Calculated properties

Within SCAN, Ti₂VPtN [No. 123] (-1.5% biaxial (110) strain at constant perpendicular cell length) is found to have a density of states within about 0.2 eV of the Fermi level of 0.518 states/eV per atom.
VO2 [Fm-3m] (on the lattice of WO2) was studied in vdW-DF2, where its elastic Debye temperature equals 530.9 K. In experiments on unstrained VO2 (P21/c), the Debye temperature is 750 K.
Al₂NP [No. 160] (2 GPa) was studied in DFT (PBEsol), where its volume equals 14.7 Å³/atom.
Ge₂Sn₃ZnO₆ [No. 99] (1 GPa) was studied in HSE06 hybrid DFT, where its electron effective mass equals 0.35 m_e.
Within MACE-MPA-0+D3(BJ) (machine-learned potential), La₂Te₂S [No. 166] is found to have a volume of 34.6 Å³/atom.
CaNiO₂ [No. 123] was studied in DFT-LDA, where its volume equals 10.7 Å³/atom.
Within DFT (PBEsol), NaLiZnO₂ [No. 156] (-2.4% strain applied along the [0001] axis) is found to have a hole mass (harmonic mean over directions) of 1.006 m_e, an energy relative to the unstrained cell of 2.295 meV/atom and a uniaxial stress, positive in tension of -2.593 GPa.
Within DFT (PBEsol), CrTeO₆ [No. 123] is found to have a formation energy of -0.99 eV/atom.
CaCd [No. 62] was studied in DFT-LDA (remark: doubtful: it relaxed to a cell whose proportions differ from the given one's by over 8%), where its formation energy equals -0.34 eV/atom.
Ir₃Ni₄ [No. 44] was studied in HSE06 hybrid DFT, where its magnetic moment equals 0.66 μB/atom.
CdSnSTe [R3m] was studied in DFT (PBEsol), where its energy relative to the P21/m order equals 0.692 meV/atom.
Within rMS-RPBEl, Co₇Au₂ [No. 162] (remark: doubtful: it includes the strain energy of another functional's geometry) is found to have a formation energy of 0.14 eV/atom.
Within r2SCAN+D3(BJ), C₄H₈N₁₀S₈ [No. 2] is found to have a density of 1.857 g/cm³, a mean distance to the nearest neighbour of 1.319 Å, a lattice constant a of 6.386 Å, a lattice constant b of 7.794 Å, a lattice constant c of 9.189 Å and a mean distance from the S site to its first shell of neighbours of 1.673 Å.
Ba₂BiNbO₆ [No. 12] was studied in r2SCAN meta-GGA, where its volume equals 15.8 Å³/atom.
Within r2SCAN meta-GGA, InGa₃N₂As₂ [No. 160] is found to have a volume of 17.9 Å³/atom.
Mn₄GaAlN₂ [No. 187] was studied in HSE06 hybrid DFT, where its largest spin moment on one atom equals 3.239 μB.
Within HISS, C₁₄H₁₀Cl₄FeO₂S₇ [No. 2] (4 GPa) is found to have a calculated band gap of 0.55 eV.
Within r2SCAN meta-GGA, Nb₂MoIr₃Co₆ [No. 47] (+1.2% (001) biaxial strain) (remark: doubtful) is found to have an energy relative to the unstrained cell of 4.539 meV/atom and a mean in-plane stress, positive in tension of 4.638 GPa.
ZrVI₆ [No. 162] was studied in mTASK, where its magnetic moment equals 0.38 μB/atom.
Within DFT (PBEsol), Co₆HfTaTiSi₆ [No. 42] (5 GPa) is found to have a density of states within about 0.4 eV of the Fermi level of 0.538 states/eV per atom.
Within PBE0, Cu2InGaS4 [I-42m] is found to have an onset of strong absorption (10 per μm) of 3.240 eV, a reflectance at 589 nm of 22.13 %, a refractive index at 589 nm of 2.774, an extinction coefficient at 589 nm of 0.081, a refractive index at 193 nm of 2.989 and an extinction coefficient at 193 nm of 1.390.
IrN2 [P21/c] (+0.5% uniaxial strain along [010]) was studied in MS1, where its calculated band gap equals 0.50 eV.
Within r2SCAN meta-GGA, V₂MoSi₂ [No. 127] is found to have a lattice constant a of 6.435 Å, a lattice constant c of 3.236 Å, a density of 6.294 g/cm³ and a mean distance to the nearest neighbour of 2.432 Å.
Sn2BiTeSe3 [C2] was studied in SevenNet-0 (machine-learned potential), where its bulk modulus equals 15 GPa.